| compound | space group | case | theory | result |
|---|---|---|---|---|
| orthorhombic Ba3HfO9Zr2 | Cmmm, orthorhombic | on the lattice of Pb3HfZr2O9 | PBEsol | mean distance to the nearest neighbour 2.232 Å; mean distance from the Ba site to its first shell of neighbours 2.920 Å |
| tetragonal C2VZr | P4/mmm, tetragonal | - | r2SCAN | density of states within about 0.2 eV of the Fermi level 0.472 states/eV per atom; mean Fermi velocity 4.129 10⁵ m/s |